{"compound": "InF3(01-12)", "system": "ligand transfer F* + Zn(CH3)2 → CH3* + ZnF(CH3), which hands CH3 to a top In atom (originally bonded to 6 F), 1.17 nm² cell", "method": "r2SCAN+rVV10", "remark": "the saddle may be that of another motion", "interatomic C-In distance in the activated complex (bond made by the reaction) [angstrom]": 2.35, "interatomic Zn-F distance in the activated complex (bond made by the reaction) [angstrom]": 2.25, "zinc-carbon distance in the transition-state geometry, for the bond that breaks [angstrom]": 2.05, "F-In distance at the transition state, a bond that the reaction breaks, shorter of two [angstrom]": 2.12, "F–In distance at the saddle point, longer of two bonds broken by the reaction [angstrom]": 2.19, "lower-bound estimate of the imaginary harmonic frequency at the transition state [cm^-1]": 43}